Q: What does r2SCAN give for tin-119 Mössbauer spectra of Sc₅Ru₄Sn (No. 123)?
A: The Sn isomer shift δ (vs. CaSnO₃ or SnO₂) is 1.96 mm/s, the Sn quadrupole splitting is 0.86 mm/s, the Vzz(Sn) is -10.3 ×10²¹ V/m² and the Sn quadrupolar asymmetry parameter ηQ is 0.00.

Q: What does r2SCAN give for tin-119 Mössbauer spectra of Ba₂Pt₄Zn₃Sn (No. 115)?
A: The Sn isomer shift δ (vs. CaSnO₃ or SnO₂) is 1.86 mm/s, the Sn quadrupole splitting is 0.53 mm/s, the Vzz(Sn) is -6.37 ×10²¹ V/m² and the Sn quadrupolar asymmetry parameter ηQ is 0.00.

Q: What does r2SCAN+rVV10 give for tin-119 Mössbauer spectra of CsSnI₂Br perovskite (No. 123)?
A: The Sn isomer shift δ (vs. CaSnO₃ or SnO₂) is 3.86 mm/s, the Sn quadrupole splitting is -0.10 mm/s, the Vzz(Sn) is 1.23 ×10²¹ V/m² and the Sn quadrupolar asymmetry parameter ηQ is 0.00.

Q: What does r2SCAN give for tin-119 Mössbauer spectra of BaCaSn (No. 129)?
A: The Sn isomer shift δ (vs. CaSnO₃ or SnO₂) is 1.83 mm/s, the Sn quadrupole splitting is -0.25 mm/s, the Vzz(Sn) is 3.07 ×10²¹ V/m² and the Sn quadrupolar asymmetry parameter ηQ is 0.00.

Task: estimate the r2SCAN result for the 119Sn Mössbauer spectrum of NiSn2 (Fm-3m).
Answer: Sn isomer shift δ (vs. CaSnO₃ or SnO₂) 1.98 mm/s and Sn quadrupole splitting 0.00 mm/s

Task: estimate the r2SCAN+rVV10 result for the 119Sn Mössbauer spectrum of Ba2MnSnTe5 (Cmc21).
Answer: Sn isomer shift δ (vs. CaSnO₃ or SnO₂) 1.99 mm/s, Sn quadrupole splitting -0.33 mm/s, Vzz(Sn) 3.71 ×10²¹ V/m² and Sn quadrupolar asymmetry parameter ηQ 0.61

Task: estimate the r2SCAN result for tin-119 Mössbauer spectra of Sr₂Pd₆SnB (No. 166).
Answer: Sn isomer shift δ (vs. CaSnO₃ or SnO₂) 1.64 mm/s, Sn quadrupole splitting 1.89 mm/s, Vzz(Sn) -22.8 ×10²¹ V/m² and Sn quadrupolar asymmetry parameter ηQ 0.00

Q: What does r2SCAN give for tin-119 Mössbauer spectra of Ca₅Ga₂Al₃Sn (No. 187)?
A: The Sn isomer shift δ (vs. CaSnO₃ or SnO₂) is 1.90 mm/s, the Sn quadrupole splitting is -0.19 mm/s, the Vzz(Sn) is 2.27 ×10²¹ V/m² and the Sn quadrupolar asymmetry parameter ηQ is 0.00.

Q: What does r2SCAN+rVV10 give for tin-119 Mössbauer spectra of Ca₃SnI₈ (No. 166)?
A: The Sn isomer shift δ (vs. CaSnO₃ or SnO₂) is 4.06 mm/s, the Sn quadrupole splitting is -0.05 mm/s, the Vzz(Sn) is 0.65 ×10²¹ V/m² and the Sn quadrupolar asymmetry parameter ηQ is 0.00.

Task: estimate the r2SCAN+rVV10 result for tin-119 Mössbauer spectra of Ba₃Sn₂Sb₄ (No. 15).
Answer: Sn isomer shift δ (vs. CaSnO₃ or SnO₂) 2.03 mm/s, Sn quadrupole splitting 0.69 mm/s, Vzz(Sn) -7.99 ×10²¹ V/m² and Sn quadrupolar asymmetry parameter ηQ 0.50

Q: What does r2SCAN+rVV10 give for the 119Sn Mössbauer spectrum of CaAg2SnBr6 (R-3)?
A: The Sn isomer shift δ (vs. CaSnO₃ or SnO₂) is 4.22 mm/s, the Sn quadrupole splitting is 0.09 mm/s, the Vzz(Sn) is -1.04 ×10²¹ V/m² and the Sn quadrupolar asymmetry parameter ηQ is 0.00.

Q: What does r2SCAN give for tin-119 Mössbauer spectra of Yb₂SnGe₂ (No. 127)?
A: The Sn isomer shift δ (vs. CaSnO₃ or SnO₂) is 2.28 mm/s, the Sn quadrupole splitting is 1.59 mm/s, the Vzz(Sn) is -19.1 ×10²¹ V/m² and the Sn quadrupolar asymmetry parameter ηQ is 0.00.

Q: What does r2SCAN give for tin-119 Mössbauer spectra of SrSnVO₅ (No. 15)?
A: The Sn isomer shift δ (vs. CaSnO₃ or SnO₂) is 0.19 mm/s, the Sn quadrupole splitting is 1.36 mm/s, the Vzz(Sn) is -16.3 ×10²¹ V/m² and the Sn quadrupolar asymmetry parameter ηQ is 0.24.

Q: What does r2SCAN give for tin-119 Mössbauer spectra of Au₆InSn (No. 139)?
A: The Sn isomer shift δ (vs. CaSnO₃ or SnO₂) is 2.45 mm/s, the Sn quadrupole splitting is 1.03 mm/s, the Vzz(Sn) is -12.5 ×10²¹ V/m² and the Sn quadrupolar asymmetry parameter ηQ is 0.00.

Task: estimate the r2SCAN result for tin-119 Mössbauer spectra of In₃Ga₄Sn₂ (No. 2).
Answer: Sn isomer shift δ (vs. CaSnO₃ or SnO₂) 2.63 mm/s, Sn quadrupole splitting -0.45 mm/s, Vzz(Sn) 5.39 ×10²¹ V/m² and Sn quadrupolar asymmetry parameter ηQ 0.30

Q: What does r2SCAN give for tin-119 Mössbauer spectra of Ba₂Au₃Zn₄Sn (No. 115)?
A: The Sn isomer shift δ (vs. CaSnO₃ or SnO₂) is 2.11 mm/s, the Sn quadrupole splitting is 1.52 mm/s, the Vzz(Sn) is -18.3 ×10²¹ V/m² and the Sn quadrupolar asymmetry parameter ηQ is 0.00.

Q: What does r2SCAN give for tin-119 Mössbauer spectra of CaY₂SnC (No. 123)?
A: The Sn isomer shift δ (vs. CaSnO₃ or SnO₂) is 1.68 mm/s, the Sn quadrupole splitting is -0.40 mm/s, the Vzz(Sn) is 4.88 ×10²¹ V/m² and the Sn quadrupolar asymmetry parameter ηQ is 0.00.

Q: What does r2SCAN give for tin-119 Mössbauer spectra of Mg₂Pd₅Sn (No. 55)?
A: The Sn isomer shift δ (vs. CaSnO₃ or SnO₂) is 1.46 mm/s, the Sn quadrupole splitting is -0.58 mm/s, the Vzz(Sn) is 6.71 ×10²¹ V/m² and the Sn quadrupolar asymmetry parameter ηQ is 0.53.

Q: What does r2SCAN give for the 119Sn Mössbauer spectrum of MgIn14Sn (Amm2)?
A: The Sn isomer shift δ (vs. CaSnO₃ or SnO₂) is 2.73 mm/s, the Sn quadrupole splitting is 0.55 mm/s, the Vzz(Sn) is -6.64 ×10²¹ V/m² and the Sn quadrupolar asymmetry parameter ηQ is 0.03.

Task: estimate the r2SCAN result for tin-119 Mössbauer spectra of CoSn₄ (No. 123).
Answer: Sn isomer shift δ (vs. CaSnO₃ or SnO₂) 2.13 mm/s, Sn quadrupole splitting -1.03 mm/s, Vzz(Sn) 11.7 ×10²¹ V/m² and Sn quadrupolar asymmetry parameter ηQ 0.63

Task: estimate the r2SCAN result for the 119Sn Mössbauer spectrum of Ba2In6Sn3 (P-62m).
Answer: Sn isomer shift δ (vs. CaSnO₃ or SnO₂) 2.35 mm/s, Sn quadrupole splitting -1.04 mm/s, Vzz(Sn) 11.2 ×10²¹ V/m² and Sn quadrupolar asymmetry parameter ηQ 0.89

Task: estimate the r2SCAN result for the 119Sn Mössbauer spectrum of PtAu2Sn3 (R-3c).
Answer: Sn isomer shift δ (vs. CaSnO₃ or SnO₂) 2.09 mm/s, Sn quadrupole splitting 0.56 mm/s, Vzz(Sn) -6.71 ×10²¹ V/m² and Sn quadrupolar asymmetry parameter ηQ 0.10

Task: estimate the r2SCAN result for tin-119 Mössbauer spectra of SrPd₄SnP₂ (No. 123).
Answer: Sn isomer shift δ (vs. CaSnO₃ or SnO₂) 1.72 mm/s, Sn quadrupole splitting -0.09 mm/s, Vzz(Sn) 1.08 ×10²¹ V/m² and Sn quadrupolar asymmetry parameter ηQ 0.00

Task: estimate the r2SCAN result for tin-119 Mössbauer spectra of SrMnSn (No. 129).
Answer: Sn isomer shift δ (vs. CaSnO₃ or SnO₂) 1.74 mm/s, Sn quadrupole splitting -0.25 mm/s, Vzz(Sn) 3.01 ×10²¹ V/m² and Sn quadrupolar asymmetry parameter ηQ 0.00